{"compound": "non-crystalline InGaZnO4", "system": "O atom (bonded to 2 In and 1 Zn; 3.64 Å from the defect) at an O vacancy holding one H (charge +1; as H on metal; the missing O was bonded to 3 In and 1 Ga; nearest metals In at 1.9 Å, In at 2.1 Å, Ga at 2.4 Å, In at 2.4 Å and Ga at 3.3 Å)", "method": "LAK on r2SCAN geometries", "remark": "such values missed their lab check; a learned potential made the glass; includes a lasting rearrangement of the glass", "¹⁷O quadrupolar coupling constant C_Q [MHz]": 4.37}